First-principles data

We ran PBE+D3(BJ) on monoclinic Hf1 Se4 Ti1 (space group C2/m) and found that its unit-cell edge length a is 13.46 angstrom, its length of lattice vector b is 3.604 angstrom, its unit-cell edge length c is 6.244 angstrom, its density is 6.702 g/cm^3, its mean nearest-neighbour (NN) spacing is 2.583 angstrom and its interaxial angle β in the conventional cell is 117.5 °.